At the r2SCAN+rVV10 level, BCl3 adsorbed on bare amorphous InGaZnO4 (coverage 0.86 per nm², intact) (remark: partly dissociated, with a bond stretched by over 18%; one small patch, and a learned potential made the glass; at best metastable, as a reacted form is lower in r2SCAN+rVV10) shows a deformation energy of the surface of 1.02 eV, a deformation energy of the adsorbate of 2.29 eV, an interaction energy of the deformed adsorbate and surface of -5.65 eV, a nonlocal dispersion term of the adsorption energy of -0.40 eV, a zero-point energy change on adsorption of 0.03 eV and a highest harmonic wavenumber of the adsorbate of 1105 cm-1.